Computed values

crystal & space group & system & method & remark & result \\
\hline
WMo3Ir2Pt2 & Pmm2 & +3.6% uniaxial strain along [010], other dimensions held & DFT (PBEsol) & - & density of states within about 0.2 eV of the Fermi energy 0.583 states/eV per atom; energy difference ΔE with respect to the unstrained lattice 31.36 meV atom⁻¹; uniaxial tensile stress (negative in compression) 17.82 GPa \\
Li2ScTaTe4 & No. 10 & - & DFT (PBE) & - & average Te-site bond length (6 nearest neighbors) 2.902 angstrom \\
Ti2C & Fd-3m & - & SevenNet-0 (machine-learned potential) & - & volume per atom 13 A^3/atom \\
Y2AlGaO6 & R3 & on the lattice of Sc2AlGaO6 & DFT (PBEsol) & - & computed band gap 5.4 eV \\
CePbIn$_{2}$O$_{6}$ (cerium lead indium oxide) & #155 & - & DFT (PBE) & - & hole eff. mass (directional harmonic avg.) 2.224 mₑ \\
Bi$_{2}$TiWO$_{8}$ (bismuth titanium tungsten oxide) & #5 & - & PET-OMat-S+D3(BJ) (machine-learned potential) & without LO-TO splitting & maximum zone-center phonon frequency (no LO-TO splitting) 779 cm-1 \\
SnGeSi2O8 & Immm & at 12 GPa & PBEsol+D3 & - & computed E$_{g}$ (direct) 3.018 eV \\
B2 NbRu & #221 & - & SevenNet-l3i5 (machine-learned potential) & doubtful: the cell is unstable against strain in DFT & single-crystal elastic constant C11 230.0 GPa; single-crystal elastic constant C12 243.6 GPa; single-crystal elastic constant C44 65.50 GPa \\